intermediate of the gas-phase reaction SiCl(CH3)3 + Si(NH2)4 → Si(CH3)3(NHSi(NH2)3) + HCl, singlet, whose only reacting bonds are the old H-N and the new Si-N; second reactant: a molecular model of an amino group; surface modeled: silicon nitride; ωB97X-D3(BJ); Si-Cl distance (bond that the reaction breaks) 3.96 Å; Si-Cl Mayer bond order (bond that the reaction breaks) 0.00; H-N distance (bond that the reaction breaks) 1.10 Å; H-N Mayer bond order (bond that the reaction breaks) 0.69; Si-N distance (bond that the reaction forms) 1.82 Å; Si-N Mayer bond order (bond that the reaction forms) 0.87
TS of the silylation SiH₃Cl(g) + SiH₄(g) → Si₂H₆(g) + HCl(g), singlet path; ωB97X-D3(BJ); Si-Cl distance (breaking bond) 2.63 Å; Si-Cl Mayer bond order (breaking bond) 0.43; H-Si distance (breaking bond) 1.74 Å; H-Si Mayer bond order (breaking bond) 0.34; Si-Si distance (forming bond) 2.54 Å; Si-Si Mayer bond order (forming bond) 0.56
the transition state of the gas-phase silylation SiCl4 + Si2H6 → SiH3SiCl3 + SiH3Cl, singlet path; ωB97X-D3(BJ); Si-Cl distance (forming bond) 2.46 Å; Si-Cl Mayer bond order (forming bond) 0.48
first transition state in the aqueous cleavage of the Si-Cl bond of SiH3-Cl by HF, 3 further explicit waters, etchant at 1 mol/L, associative path; at this point: Si-F forms and 2 H transfers; B3LYP-D4/C-PCM; Si-Cl distance (bond to the leaving group) 2.154 Å; magnitude of the imaginary frequency 138 cm-1; Si-F distance (forming bond) 2.403 Å; angle between the forming bond and the bond to the leaving group 179 degrees
TS of the silylation SiCl(CH₃)₃(g) + Si₂H₆(g) → CH₃Si(CH₃)₂SiH₃(g) + SiH₃Cl(g), singlet path; ωB97X-D3(BJ); Si-Cl distance (breaking bond) 2.59 Å; Si-Cl Mayer bond order (breaking bond) 0.42; Si-Si distance (breaking bond) 2.44 Å; Si-Si Mayer bond order (breaking bond) 0.65; Si-Si distance (forming bond) 2.66 Å; Si-Si Mayer bond order (forming bond) 0.42
intermediate in the aqueous cleavage of the Si-Cl bond of Si(OSiH3)2(OH)-Cl (a cluster model of SiO2 with leftover Cl) by acid hydrolysis with H3O⁺, 3 further explicit waters, etchant at 1 mol/L, associative path; at this point: adduct; B3LYP-D4/C-PCM; Si-Cl distance (bond to the leaving group) 2.305 Å
gaseous SiClBrI, name: bromochloroiodosilyl radical; ωB97X-D3(BJ); Si-Cl distance 2.043 Å; Si-Br distance 2.204 Å; Si-I distance 2.410 Å; Br-Si-Cl angle 109 degrees; Br-Si-I angle 110 degrees; Cl-Si-I angle 110 degrees
intermediate in the aqueous cleavage of the Si-Cl bond of Si(SiH3)3-Cl (a cluster model of silicon after a halogen's etch) by F⁻, 6 further explicit waters, etchant at 1 mol/L, associative path; at this point: adduct; B3LYP-D4/C-PCM; Si-Cl distance (bond to the leaving group) 2.611 Å; Si-F distance (new bond) 1.771 Å; angle between the new bond and the bond to the leaving group 180 degrees
gaseous SiCl4(SMe2); PBE0-D3(BJ); Si-Cl distance (centre to ligand) 2.027 Å; Si-S distance (centre to ligand) 3.868 Å; intrinsic atomic orbital charge on the central Si 1.13 e; Bader charge on the central Si 2.96 e
gaseous SiCl2(SH), name: dichloro(sulfanyl)silicon; ωB97X-D3(BJ); Si-Cl distance (center to ligand) 2.044 Å; Si-S distance 2.118 Å; Cl-Si-Cl angle 109 degrees; smallest Cl-Si-S angle 105 degrees; largest Cl-Si-S angle 112 degrees
the transition state of the gas-phase ligand exchange SiHCl3 + SiH(CH3)3 → SiH2Cl2 + SiCl(CH3)3, singlet path; ωB97X-D3(BJ); Si-Cl distance (forming bond) 2.58 Å; Si-Cl Mayer bond order (forming bond) 0.41
gaseous SiCl3(StBu)⁺, doublet, cation of: (tert-butanethiolato)trichlorosilane; ωB97X-D3(BJ); Si-Cl distance (center to ligand) 1.990 Å; Si-S distance 2.227 Å; smallest Cl-Si-Cl angle 113 degrees; largest Cl-Si-Cl angle 114 degrees; smallest Cl-Si-S angle 101 degrees; largest Cl-Si-S angle 109 degrees